First-principles data

With r2SCAN+U, we obtain for Sr2FeAl3O8 [P21, No. 4] a B/G of 1.81, a vl of 6.00 km s⁻¹, a transverse speed of sound of 3.39 km s⁻¹, an average acoustic velocity of 3.77 km s⁻¹, a ΘD of 465 K and an amorphous limit of the lattice thermal conductivity of 1.2 W/mK.